{"formula": "TaBiSrBaO6", "sg": "P21", "case": "temperature: 300, carriers: holes, doping: 19", "xc": "DFT-r2SCAN", "electronic contribution to the dielectric constant as entered in AMSET": 4.9, "static permittivity entered in the AMSET transport calculation": 50.8, "effective polar optical phonon energy [meV]": 59, "input longitudinal modulus for the AMSET calculation [GPa]": 170}
{"formula": "GaLaH6", "sg": "R-3", "case": "temperature: 300, bands: hse06, carriers: holes, doping: 19", "xc": "perturbation theory (r2SCAN)", "electronic contribution to the dielectric constant as entered in AMSET": 6.7}